{"compound": "amorphous InGaZnO4 generated with a cooling rate of 3 K/ps", "system": "Ga atom (bonded to 4 O; 2.65 Å from the defect) at interstitial H (charge -1; as H on metal; nearest metals Ga at 1.7 Å, Zn at 1.9 Å, Ga at 2.4 Å, Ga at 2.6 Å and Ga at 3.2 Å)", "method": "HSE06 on r2SCAN geometries", "remark": "such values missed their lab check; a learned potential made the glass; usually not the lowest form at this charge", "⁷¹Ga quadrupole coupling C_Q (eQV_zz/h) [MHz]": 19.0}